Crystal	System	Functional	Remark	Quadrupole coupling C_Q of ⁷¹Ga [MHz]	Field-gradient asymmetry η
amorphous InGaZnO4 cooled from the melt at 3 K/ps	Ga atom (neighbours O at 1.81, 1.88 and 1.93 Å; H at 1.53 Å; nearest metal Zn at 2.77 Å; 1.53 Å from the defect) at an O vacancy holding two H (charge 0; as two H on metals; the missing O was bonded to 2 In and 1 Zn; nearest metals In at 2.0 Å, In at 2.1 Å, Zn at 2.2 Å, Ga at 2.9 Å and Zn at 3.3 Å)	r2SCAN	such values missed their lab check; a learned potential made the glass	-32.6	0.78